{"formula": "MnCo4Ge6", "sg": "P-3m1", "xc": "r2SCAN", "net transport spin polarization along the majority-spin direction [%]": 0.00, "lowest plasma frequency ωp along any direction [eV]": 1.22, "intraband plasma frequency maximised over crystal directions [eV]": 3.46, "bulk resistivity times mean free path, ρ0λ [10⁻¹⁶ Ω m²]": 22.1, "product of bulk resistivity and mean free path along the most favourable axis [10⁻¹⁶ Ω m²]": 15.6, "ρ0λ along the worst transport axis [10⁻¹⁶ Ω m²]": 130.1}
{"formula": "ErFe2Co3 intermetallic", "sg": "P6/mmm", "xc": "r2SCAN", "net transport spin polarization along the majority-spin direction [%]": 42, "lowest plasma frequency ωp along any direction [eV]": 4.30, "intraband plasma frequency maximised over crystal directions [eV]": 4.47, "bulk resistivity times mean free path, ρ0λ [10⁻¹⁶ Ω m²]": 14.5, "product of bulk resistivity and mean free path along the most favourable axis [10⁻¹⁶ Ω m²]": 12.0, "ρ0λ along the worst transport axis [10⁻¹⁶ Ω m²]": 16.2}